Computed values

crystal, space group, theory, bulk modulus [GPa]
Hf2AgIn, P4/mmm, PET-OMat-S (machine-learned potential), 106
tetragonal Pd4Ni, I4/mmm, r2SCAN, 186
tetragonal Ti3RuAg4, P4/mmm, MACE-MPA-0 (machine-learned potential), 123
LuInP2O8, I-4m2, PBEsol, 152